Crystal  Case  Functional  Remark  ΔE of reaction with adsorbates at infinite separation [eV]
SiHF2(ads) → SiF2(ads) + H(ads) on the Mo(110) surface  -  r2SCAN+rVV10//rev-vdW-DF2  not checked against measurements  -0.12
reaction Ru(MeCp)* + H* → Ru* + MeCpH* on Ru(0001)  MeCpH: 1-methylcyclopentadiene  r2SCAN+rVV10//rev-vdW-DF2  this method puts whole depositions too far uphill  0.74